Relaxed structures from a DFT study of N on O's site next to Sr on Hf's site in HfO2 (P21/c); on the O site with 3 Hf at a mean 2.08 Å

They can include metastable forms, forms that only their symmetry keeps from distorting, and reference structures, such as a clean host or a free molecule. Many lattices were held, and may come from another functional. Learned potentials proposed many of the starting structures, and made any amorphous part.

A supercell with the defect (47 Hf, 1 N, 95 O and 1 Sr atoms, charge +2, net moment 1 μB), relaxed in HSE06:
144
Lattice="-4.2489 10.3633 -5.2169 4.2489 10.3633 5.2169 11.0918 -5.1816 -5.2374" pbc="T T T"
Hf 7.786 5.414 -8.987
O 6.178 6.505 -7.939
O 6.643 3.856 -7.737
O 6.659 9.022 -7.72
O 8.474 0.935 -7.087
O 3.382 6.035 -7.041
O 8.469 6.007 -7.024
O 8.461 11.213 -7.031
Hf 5.115 4.972 -6.761
Hf 5.092 10.142 -6.757
Hf 7.296 2.41 -6.331
Hf 2.238 7.475 -6.282
Hf 7.309 7.536 -6.347
O 9.039 8.601 -6.081
O 8.983 -1.705 -6.025
O 9.014 3.473 -6.004
O 3.896 8.636 -6.011
O -1.408 8.953 -5.972
O 3.861 3.529 -5.918
O 10.838 1.316 -5.359
O 10.807 11.574 -5.364
O 10.81 -3.976 -5.285
O 5.74 1.284 -5.339
O 0.601 6.439 -5.323
O 5.741 6.442 -5.338
O 10.853 6.43 -5.316
O 0.61 11.599 -5.319
O 5.7 11.635 -5.347
O 11.207 -1.125 -5.084
O 6.216 3.933 -5.128
O 1.057 9.051 -5.145
O 6.216 9.119 -5.132
O 8.066 1.725 -4.441
O 2.975 6.819 -4.386
O 8.05 6.915 -4.44
O 2.874 12.133 -4.41
O 8.022 12.08 -4.45
Hf 9.796 -2.407 -4.171
Hf 9.788 2.804 -4.151
Hf 4.674 8.001 -4.174
O -2.091 12.184 -4.208
Hf 4.65 2.799 -4.148
Hf -0.445 7.946 -4.05
Hf 9.766 7.989 -4.149
Hf 4.642 13.171 -4.137
Hf 9.722 13.181 -4.136
Hf -0.394 13.085 -3.921
Hf 6.957 0.211 -3.754
Hf 11.959 0.226 -3.71
Hf 1.723 5.342 -3.666
Hf 6.929 5.391 -3.74
Hf 11.986 5.395 -3.694
Hf 1.784 10.557 -3.667
Hf 6.87 10.588 -3.715
Hf 11.966 10.571 -3.72
Hf 6.874 15.761 -3.71
O 8.612 -0.87 -3.417
O 8.604 4.314 -3.422
O -1.628 9.424 -3.358
O 3.479 9.49 -3.442
O 8.579 9.497 -3.429
O 8.543 14.632 -3.376
O 3.417 14.67 -3.411
O 3.331 4.061 -3.109
O 5.313 1.319 -2.721
O 10.405 1.335 -2.729
O 5.31 6.515 -2.743
O 10.413 6.523 -2.725
O 0.234 6.564 -2.704
O 5.3 11.692 -2.746
O 10.4 11.708 -2.742
O 5.311 16.866 -2.718
O 5.806 3.865 -2.551
O 0.49 4.013 -2.646
O 0.243 11.667 -2.634
O 5.911 -1.398 -2.53
O 10.895 3.854 -2.51
O 0.7 9.038 -2.493
O 5.788 9.016 -2.52
O 10.879 9.044 -2.516
O 0.704 14.212 -2.482
O 5.745 14.201 -2.506
O 2.52 16.524 -1.866
O 7.573 0.856 -1.801
O 7.609 6.065 -1.835
O 12.742 6.074 -1.834
O 2.535 11.235 -1.818
O 7.62 11.27 -1.824
O 2.471 5.909 -1.69
Hf 4.546 -0.236 -1.609
O 2.569 0.579 -1.598
Hf 4.346 5.143 -1.62
Hf 4.235 10.151 -1.551
Hf 9.34 10.179 -1.553
Hf -0.967 4.98 -1.512
Hf 9.338 4.978 -1.539
Hf -0.91 10.133 -1.487
Hf -0.942 15.305 -1.544
Hf 4.208 15.333 -1.538
Hf 6.449 2.396 -1.089
Hf 11.552 2.382 -1.099
Sr 1.509 2.649 -1.149
Hf 1.328 7.563 -1.058
Hf 6.498 7.592 -1.089
Hf 11.551 7.564 -1.103
Hf 6.433 12.747 -1.085
Hf 1.166 17.851 -1.087
Hf 1.349 12.73 -1.025
O 8.1 3.509 -0.79
O 13.245 3.488 -0.822
O 3.079 8.606 -0.831
O 8.16 8.686 -0.787
O 3.036 13.859 -0.78
N 2.202 -0.203 -0.577
O 4.902 11.614 -0.158
O 9.975 6.446 -0.129
O 4.932 6.468 -0.107
O 4.989 3.877 -0.049
O 10.436 3.931 0.098
O 0.259 9.108 0.111
O 5.361 9.111 0.095
O 10.473 9.128 0.087
O 0.223 14.277 0.104
O 5.373 14.283 0.094
O 0.18 19.372 0.129
O 2.1 17.248 0.715
O 2.047 6.935 0.826
O 7.215 6.9 0.779
O 12.279 6.899 0.788
O 2.087 12.06 0.797
O 7.195 12.019 0.859
Hf 3.75 8.002 1.083
Hf 8.938 7.975 1.06
Hf 3.78 13.174 1.095
Hf 6.009 5.449 1.538
Hf 5.978 10.51 1.451
O 2.65 4.346 1.711
O 2.619 9.502 1.801
O 2.487 14.618 1.823
O 7.788 9.46 1.877
O 4.499 11.624 2.4
O 4.408 6.501 2.494
O 4.934 9 2.717
Hf 3.369 10.197 3.71
